Fe5Si (P-3m1), (11-20) surface plane, 7.9 Å film / PET-OMat-S (machine-learned potential) / surface energy σ: 2.34 J/m²
RuSbAs (P2_1/c), (001) surface plane, 11.4 Å film / PBEsol / surface energy σ: 1.96 J/m²
TiPd (P4/mmm), (110) surface plane, 15.8 Å film / PBEsol / surface energy σ: 2.15 J/m²
MnPtCuAl (F-43m), (110) surface plane, 10.6 Å film / LDA (remark: doubtful: it includes the strain energy of another functional's geometry) / surface energy σ: 1.82 J/m²
InSn5 (Cmmm), (010) surface plane, 7.2 Å film / r2SCAN (remark: doubtful) / surface energy σ: 0.44 J/m²
GeSiC (I4_1md), (100) surface plane, 10.0 Å film / vdW-DF2 (remark: doubtful: it includes the strain energy of another functional's geometry) / surface energy σ: 0.84 J/m²
Zr3VIn2C2 (P3m1), (11-20) surface plane, 6.5 Å film / PBEsol / surface energy σ: 2.08 J/m²
Ba2Cu3Se2O2 (I4/mmm), (100) surface plane, 4.0 Å film / vdW-DF2 (remark: doubtful: it includes the strain energy of another functional's geometry) / surface energy σ: 0.52 J/m²
CdSn4Se5 (I4/mmm), (100) surface, 8.4 Å film / PET-OMat-S (machine-learned potential) / surface energy σ: 0.13 J/m²
Cs2AgCl7 (I4/mmm), (010) surface, 11.3 Å film / HSE06 / surface energy σ: 0.08 J/m²
Ag2Zn3Ga2 (C2/m), (100) surface plane, 8.6 Å film / PBEsol / surface energy σ: 0.99 J/m²
AgAs2 (P2_1/c), (001) surface plane, 11.6 Å film / PBEsol / surface energy σ: 0.85 J/m²
CuAlSe2 (R3m), (11-20) surface plane, 9.9 Å film / PBEsol / surface energy σ: 0.30 J/m²
Hf2Au3 (P4/nmm), (100) surface plane, 8.8 Å film / MACE-MPA-0 (machine-learned potential) / surface energy σ: 1.58 J/m²
Ti2BN (Cmcm), (001) surface plane, 4.5 Å film / HSE06 (remark: doubtful: it includes the strain energy of another functional's geometry) / surface energy σ: 3.01 J/m²
Rh5NiIn6 (P2/m), (001) surface plane, 20.5 Å film / vdW-DF3-opt1 (remark: doubtful: it includes the strain energy of another functional's geometry) / surface energy σ: 1.27 J/m²
RuNiCu2 (R3m), (11-20) surface plane, 5.1 Å film / SevenNet-0 (machine-learned potential) / surface energy σ: 1.89 J/m²
TaNiGe (Pnma), (001) surface, 10.7 Å film / PBEsol / surface energy σ: 2.70 J/m²
TaPdZn2 (P4/mmm), (110) surface plane, 10.1 Å film / PBEsol / surface energy σ: 1.96 J/m²
MgCd3S3Se (P3m1), (11-20) surface plane, 8.3 Å film / MACE-MPA-0 (machine-learned potential) / surface energy σ: 0.30 J/m²
YNiIn2 (Cmcm), (001) surface plane, 14.5 Å film / r2SCAN / surface energy σ: 1.40 J/m²
Nb2GaN (P6_3/mmc), (11-20) surface plane, 7.8 Å film / HSE06 (remark: doubtful: it includes the strain energy of another functional's geometry) / surface energy σ: 1.99 J/m²
SnGeSiO6 (P312), (11-20) surface, 9.6 Å film / rigid-ion Morse (force field) / surface energy σ: 1.75 J/m²
Li2ZnSi (P6_3/mmc), (0001) surface plane, 4.1 Å film / rVV10 / surface energy σ: 0.51 J/m²